Computed values

* sublimation Fe2(StBu)2(NO)4(s) → Fe2(StBu)2(NO)4(g), 1 formula unit per primitive cell of the C2/m molecular crystal: r²SCAN+rVV10//rev-vdW-DF2 (remark: the same calculation in rev-vdW-DF2 missed its lab check on differences between like compounds) vibrationless sublimation energy Δ_subE at 0 K 130.3 kJ/mol, enthalpy of sublimation at 298 K 124.8 kJ/mol
* solid C7H16BN (SMILES [BH3-][N+]12CCC(CC1)CC2), molecular solid, SG P213, 4 f.u./primitive cell: r²SCAN-D4//rev-vdW-DF2 (remark: the same calculation in rev-vdW-DF2 missed its lab check on differences between like compounds) vibrationless sublimation energy Δ_subE at 0 K 86.3 kJ/mol, enthalpy of sublimation at 298 K 81.1 kJ/mol, change in D4 dispersion energy on sublimation (static, gas minus crystal) 40.3 kJ/mol
* solid Cd(C8H18O4)(hfac)2 (C8H18O4 has SMILES COCCOCCOCCOC), molecular crystal, s.g. Pna2₁, 4 formula units per unit cell: rev-vdW-DF2 (remark: this method missed its lab check on differences between like compounds; this functional's sublimation energies depend on the pseudopotentials) vibrationless sublimation energy Δ_subE at 0 K 135.0 kJ/mol, enthalpy of sublimation at 298 K 129.3 kJ/mol, ΔE (crystal → unrelaxed gas-phase molecules) 146.6 kJ/mol, energy change on relaxing an isolated molecule from its crystal geometry -11.6 kJ/mol
* sublimation Ag3(C8H10F3N2)3(s) → Ag3(C8H10F3N2)3(g) (C8H10F3N2 has SMILES CC(C)(C)c1cc(C(F)(F)F)[n-]n1), ordered model of a disordered molecular solid, P21/c symmetry, primitive-cell Z = 4: PBE0-D4//rev-vdW-DF2 (remark: the same calculation in rev-vdW-DF2 missed its lab check on differences between like compounds) vibrationless sublimation energy Δ_subE at 0 K 159.9 kJ/mol, ΔH_sub(298 K) estimated as ΔE_static − 2RT 154.9 kJ/mol, change in D4 dispersion energy on sublimation (static, gas minus crystal) 213.8 kJ/mol